[binary-encounter-Bethe (BEB) theory on Hartree-Fock orbitals with an ωB97M-V threshold] gaseous TiMeCl2, name: dichloro(methyl)titanium (remark: not checked against measurements; Hartree-Fock's electronic state may differ from DFT's): σ_max (total electron-impact ionization) = 12.3 Å², peak position of the electron-impact ionization cross section = 72 eV
[binary-encounter-Bethe (BEB) theory on Hartree-Fock orbitals with an ωB97M-V threshold] gaseous WCl5(C2H4), name: pentachloro(ethylene)tungsten (remark: not checked against measurements; its ionization threshold is unsure; Hartree-Fock's electronic state may differ from DFT's): σ_max (total electron-impact ionization) = 23.7 Å², peak position of the electron-impact ionization cross section = 74 eV
[binary-encounter-Bethe (BEB) theory on Hartree-Fock orbitals with an ωB97M-V threshold] gaseous SiEtCl, name: chloro(ethyl)silicon (remark: not checked against measurements): σ_max (total electron-impact ionization) = 12.1 Å², peak position of the electron-impact ionization cross section = 67 eV
[binary-encounter-Bethe (BEB) theory on Hartree-Fock orbitals with an ωB97M-V threshold] gaseous NbOCl, name: chlorooxoniobium (remark: not checked against measurements; Hartree-Fock's electronic state may differ from DFT's): σ_max (total electron-impact ionization) = 9.21 Å², peak position of the electron-impact ionization cross section = 74 eV
[binary-encounter-Bethe (BEB) theory on Hartree-Fock orbitals with an ωB97M-V threshold] gaseous GaH2(OMe), name: dihydrido(methoxo)gallium (remark: not checked against measurements): σ_max (total electron-impact ionization) = 8.34 Å², peak position of the electron-impact ionization cross section = 80 eV
[binary-encounter-Bethe (BEB) theory on Hartree-Fock orbitals with an ωB97M-V threshold] gaseous RhMeF2, name: difluoro(methyl)rhodium (remark: not checked against measurements; Hartree-Fock's electronic state may differ from DFT's): σ_max (total electron-impact ionization) = 9.02 Å², peak position of the electron-impact ionization cross section = 100 eV
[binary-encounter-Bethe (BEB) theory on Hartree-Fock orbitals with an ωB97M-V threshold] gaseous Al(CF3), name: (trifluoromethyl)aluminium (remark: not checked against measurements): σ_max (total electron-impact ionization) = 7.27 Å², peak position of the electron-impact ionization cross section = 91 eV
[binary-encounter-Bethe (BEB) theory on Hartree-Fock orbitals with an ωB97M-V threshold] gaseous BH2(SMe), name: (methanethiolato)borane (remark: not checked against measurements): σ_max (total electron-impact ionization) = 8.96 Å², peak position of the electron-impact ionization cross section = 68 eV
[binary-encounter-Bethe (BEB) theory on Hartree-Fock orbitals with an ωB97M-V threshold] gaseous RuCp(allyl)(CO), name: (allyl)(carbonyl)(cyclopentadienyl)ruthenium (remark: not checked against measurements; Hartree-Fock's electronic state may differ from DFT's): σ_max (total electron-impact ionization) = 25.6 Å², peak position of the electron-impact ionization cross section = 78 eV
[binary-encounter-Bethe (BEB) theory on Hartree-Fock orbitals with an ωB97M-V threshold] gaseous c-C4H2F4, name: 3,3,4,4-tetrafluorocyclobutene: σ_max (total electron-impact ionization) = 10.0 Å²
[binary-encounter-Bethe (BEB) theory on Hartree-Fock orbitals with an ωB97M-V threshold] gaseous As(OMe)2, name: dimethoxoarsenic (remark: not checked against measurements): σ_max (total electron-impact ionization) = 11.8 Å², peak position of the electron-impact ionization cross section = 80 eV
[binary-encounter-Bethe (BEB) theory on Hartree-Fock orbitals with an ωB97M-V threshold] gaseous ZnCl(OtBu), name: (tert-butoxo)chlorozinc (remark: not checked against measurements): σ_max (total electron-impact ionization) = 17.2 Å², peak position of the electron-impact ionization cross section = 81 eV